With DFT-LDA, we obtain for Cu<sub>2</sub>In<sub>2</sub>Sr (I4/mmm) a formation energy from the elements of -0.22 eV atom⁻¹. With GGA-PBEsol, we obtain for Cd<sub>5</sub>PbS<sub>3</sub>Te<sub>3</sub> (P1) a formation energy from the elements of -0.45 eV atom⁻¹. With HSE, we obtain for O<sub>5</sub>SrTeZn (C2/c) a formation energy from the elements of -1.76 eV atom⁻¹. Calculations on V2WMoSi4 (Pmm2) with MACE-MPA-0 (machine-learned potential) yield a formation energy from the elements of -0.21 eV atom⁻¹.